DFT results

the aqueous cleavage of the Si-Si bond of SiH(NH2)2-SiH3 (a cluster model of silicon-rich nitride) by F⁻, 3 further explicit waters, etchant at 1 mol/L, associative path | r²SCAN-D4/SMD//B3LYP-D4 (remark: this method missed its lab check; the change with temperature is unreliable) | decadic logarithm of the Eyring–Polanyi rate per bond in s⁻¹ at 80 °C with etchant at 1 mol dm⁻³: 3.7
reaction MoH2Cp2* → MoH2(cyclo[CCHCHCHCH])(Cp)* + H* on Mo/Si-terminated tetragonal MoSi2(110) | harmonic transition-state theory on RPBE//rev-vdW-DF2 | lg(k_fwd/s⁻¹) at 200 °C: 7.7 | lg(k_fwd/s⁻¹) at 300 °C: 8.6 | lg(k_fwd/s⁻¹) at 400 °C: 9.2 | log10 of the reactive sticking coefficient at 300 °C: -1.7
pentatitanium trisilicide (Ti₅Si₃) [P6₃/mcm], interstitial S diffusion | PBEsol on rescaled r²SCAN geometries (remark: not checked against measurements; a lower path may have been missed) | classical energy barrier to three-dimensional migration (no ZPE): 6.11 eV | 3D diffusion barrier with r2SCAN zero-point correction: 6.09 eV
a single In adatom at a B step (with a triangular microfacet) of Pt(111) | transition-state theory on r²SCAN+rVV10 with PBEsol's prefactor (remark: this method missed its lab check on barriers; the slab's magnetism may be an artefact; the prefactor is assumed, and may be tenfold off) | push-out rate per path for descending the step at 25 °C: 0.18 s⁻¹ | push-out rate per path for descending the step at 100 °C: 69 s⁻¹ | push-out rate per path for descending the step at 250 °C: 63000 s⁻¹ | push-out rate per path for descending the step at 400 °C: 2.7e+06 s⁻¹
hafnium dioxide (HfO₂) [Pca2₁], H interstitial complexed with Sc substituting for Hf, charge 0, C1 symmetry, local vibrational mode: the 2nd highest of 3, a bend or wag of H across its bond to O | RPBE at r²SCAN's lattice | vibrational frequency in the harmonic approximation: 868 1/cm
ditantalum nitride (Ta₂N) [P3̄1m], Ge diffusing by the vacancy mechanism, occupying the Ta lattice site, associated with a missing Ta atom | optB86b-vdW on r²SCAN geometries (remark: the same calculation in r2SCAN missed its lab check) | activation energy of diffusion at a fixed vacancy concentration: 2.71 eV
chlorine abstraction from adsorbed Al(N(CH₃)₂)3Cl by the aluminum/ruthenium-terminated (110) face of RuAl to leave Al(N(CH₃)₂)3 and Cl on the surface | rev-vdW-DF2 | d_TS(Al-Cl), breaking bond: 2.57 Å | abs(ν_imag) at the TS, rigid slab: 53 1/cm | net Bader charge of the adsorbate at the transition state: -0.49 e | change in forward activation energy on including zero-point energy: -0.01 eV
amorphous In-Zn oxide (In:Zn = 2:1), O atom (bonded to 4 In; 2.98 Å from the defect) at an O vacancy (charge 0; the missing O was bonded to 3 In; nearest metals In at 1.7 Å, In at 2.3 Å, In at 2.5 Å, In at 3.0 Å and In at 3.2 Å) | HSE06 on r²SCAN geometries (remark: such values missed their lab check; a learned potential made the glass; the structure isn't a minimum in HSE06) | ¹⁷O NMR quadrupolar coupling parameter C_Q: -2.65 MHz
HfF₄(100) with one added HfF₄ unit, reaction Hf* + 4 F* + 4 C2H6(g) → Hf(C2H5)4(g) + 4 HF(g) at the added Hf atom (originally bonded to 6 F), 1.52 nm² surface cell | rev-vdW-DF2//r²SCAN+rVV10 (remark: r2SCAN+rVV10 missed its lab check on which materials etch) | ΔE_overall per atom removed: 11.28 eV
ceria (cerium(IV) oxide) [Fm3̄m], Rh substituting for Ce | DD-RSH-CAM | nearest-neighbour distance d_NN of Rh (neighbour: O), charge +4: 1.92 Å | rhodium displacement from the lattice site in the +4 charge state: 0.45 Å | nearest-neighbour distance d_NN of Rh (neighbour: O), charge -1: 1.88 Å | rhodium displacement from the lattice site in the -1 charge state: 1.12 Å | nearest-neighbour distance d_NN of Rh (neighbour: O), charge -2: 1.97 Å | rhodium displacement from the lattice site in the -2 charge state: 1.16 Å
In₂O₃ in the amorphous phase, In atom (bonded to 5 O; to 6 O without the defect; 3.84 Å from the defect) at interstitial H (charge +1; as a hydroxyl; nearest metals In at 2.4 Å, In at 2.4 Å, In at 2.5 Å, In at 2.7 Å and In at 3.5 Å) | r2SCAN (remark: such values missed their lab check, which had only other elements; a learned potential made the glass; the structure isn't a minimum in HSE06) | ¹¹⁵In NQCC (C_Q): 162 MHz | η_Q: 0.76
bare Au(111) surface, ordered monolayer of the carboxylic acid C12H22O2 (R-COOH → RCOO* + ½ H2, R = undec-10-enyl), areal density 5.49 nm⁻², 2-molecule supercell | optB88-vdW on rev-vdW-DF2 geometries (remark: not checked against measurements; without the herringbone reconstruction) | per-molecule reaction energy ΔE_r (from the uncoated surface and gaseous reactant, ΔE_r < 0 favorable): -1.08 eV